Be-doped 4H-SiC (P6₃mc, 3.0×10²¹ cm⁻³, 6.25% of C sites substituted), neutral dopants periodically arranged on quasi-cubic sites (4 Si neighbors, symmetry 3m), undoped lattice constants from r2SCAN, SOC omitted / LAK on r2SCAN geometries (remark: not checked against measurements; another form is close in energy, and other methods may prefer it; the valence band edge is ill-defined) / calculated center energy of the second-lowest majority-spin in-gap band relative to E$_{v}$ 0.92 eV / calculated onset of the second-lowest majority-spin impurity band in the band gap above the VBM 0.48 eV / calculated upper edge of the second-lowest majority-channel impurity band within the gap, above the valence-band edge 2.12 eV / filling of the second-lowest spin-majority impurity band within the gap 81 % / Be projection of the second majority-spin impurity band up from the bottom of the gap 30 % / neighbor-atom character around Be of the second-lowest in-gap impurity band in the majority-spin channel 32 %
Mn-doped 4H-SiC (P6₃mc, 3.0×10²¹ cm⁻³, 6.25% of Si sites substituted), neutral dopants periodically arranged on quasi-cubic sites (4 C neighbors, symmetry 3m), undoped lattice constants from r2SCAN, SOC omitted / TASK on r2SCAN geometries (remark: not checked against measurements; another form is close in energy, and other methods may prefer it) / calculated center energy of the second-lowest majority-spin in-gap band relative to E$_{v}$ 1.65 eV / calculated onset of the second-lowest majority-spin impurity band in the band gap above the VBM 1.15 eV / calculated upper edge of the second-lowest majority-channel impurity band within the gap, above the valence-band edge 2.22 eV / filling of the second-lowest spin-majority impurity band within the gap 6 % / Mn projection of the second majority-spin impurity band up from the bottom of the gap 46 % / neighbor-atom character around Mn of the second-lowest in-gap impurity band in the majority-spin channel 33 %
cubic In$_{2}$O$_{3}$ (space group Ia-3) in which Mn replaces 3.12% of the In atoms (9.5×10²⁰ cm⁻³), neutral dopant in a periodic supercell, site coordinated by 6 O, undoped r2SCAN lattice parameters, site symmetry 2, without SOC / r2SCAN (remark: not checked against measurements; another form is close in energy, and other methods may prefer it) / calculated center energy of the second-lowest majority-spin in-gap band relative to E$_{v}$ 1.08 eV / calculated onset of the second-lowest majority-spin impurity band in the band gap above the VBM 1.06 eV / calculated upper edge of the second-lowest majority-channel impurity band within the gap, above the valence-band edge 1.09 eV / filling of the second-lowest spin-majority impurity band within the gap 100 % / Mn projection of the second majority-spin impurity band up from the bottom of the gap 52 % / neighbor-atom character around Mn of the second-lowest in-gap impurity band in the majority-spin channel 37 %
AlN (P63mc) with Se on 6.25% of the N sites (3.0×10²¹ cm⁻³), periodic array of neutral dopants, at the undoped r2SCAN lattice, no spin-orbit coupling / LAK on r2SCAN geometries (remark: not checked against measurements; the structure may be peculiar to so small a cell) / calculated center energy of the second-lowest majority-spin in-gap band relative to E$_{v}$ 2.98 eV / calculated onset of the second-lowest majority-spin impurity band in the band gap above the VBM 2.45 eV / calculated upper edge of the second-lowest majority-channel impurity band within the gap, above the valence-band edge 3.24 eV / filling of the second-lowest spin-majority impurity band within the gap 100 % / Se projection of the second majority-spin impurity band up from the bottom of the gap 1 % / neighbor-atom character around Se of the second-lowest in-gap impurity band in the majority-spin channel 38 %
cubic SiC (3C, F-43m) with 6.25% of the carbon atoms replaced by thallium (3.0×10²¹ cm⁻³), periodic charge-neutral doping, pristine r2SCAN lattice constants, SOC not included / LAK on r2SCAN geometries (remark: not checked against measurements; its carriers are neither clearly free nor bound; the valence band edge is ill-defined) / calculated center energy of the second-lowest majority-spin in-gap band relative to E$_{v}$ 1.51 eV / calculated onset of the second-lowest majority-spin impurity band in the band gap above the VBM 1.20 eV / calculated upper edge of the second-lowest majority-channel impurity band within the gap, above the valence-band edge 1.94 eV / filling of the second-lowest spin-majority impurity band within the gap 100 % / Tl projection of the second majority-spin impurity band up from the bottom of the gap 31 % / neighbor-atom character around Tl of the second-lowest in-gap impurity band in the majority-spin channel 24 %